Formula	Symmetry	Case	Theory	Remark	Result
CmHCl2	R3m	evaluated at temperature T = 300 K	r2SCAN+rVV10	-	a-axis phonon thermal conductivity κph 13 W m-1 K-1; lattice contribution to the b-axis thermal conductivity 13 W m-1 K-1; κ_lat (c axis) 1.2 W m-1 K-1
titanium triselenide	P21/m	evaluated at temperature T = 600 K	r2SCAN+rVV10	-	50% quantile of the κL-weighted phonon frequency distribution for a 100 nm grain size 62 1/cm; 90% quantile of the κL-weighted phonon frequency distribution for a 100 nm grain size 116 1/cm
MgGa2O4	P4122	-	r2SCAN meta-GGA	-	maximum thickness-shear-mode (TSM) coupling coefficient k² 0.0 %; maximum e31,f 0.02 C/m²; maximum piezoelectric energy-harvesting figure of merit (FOM) 0 GPa
Na5WO4N	Cmc21	-	r2SCAN meta-GGA	without LO-TO splitting	highest Γ-point phonon frequency 935 1/cm
α-niobium oxyphosphate	-	evaluated at temperature T = 600 K	r2SCAN meta-GGA	-	50% quantile of the κL-weighted phonon frequency distribution for a 100 nm grain size 124 1/cm; 90% quantile of the κL-weighted phonon frequency distribution for a 100 nm grain size 823 1/cm
HgCdS2	Pna21	-	r2SCAN+rVV10	-	cell volume per atom 25 Å^3/atom
Ca3IrO6	R-3	-	r2SCAN meta-GGA	-	square root of the per-axis mean-square displacement (MSD) of Ca at 298 K 0.079 Å; square root of the per-axis mean-square displacement (MSD) of Ir at 298 K 0.060 Å; square root of the per-axis mean-square displacement (MSD) of O at 298 K 0.084 Å
Ba3ZnRu2O9	P63/mmc	at 600 K	r2SCAN meta-GGA	-	a-axis phonon thermal conductivity κph 1.7 W m-1 K-1; lattice contribution to the b-axis thermal conductivity 1.7 W m-1 K-1; κ_lat (c axis) 1.8 W m-1 K-1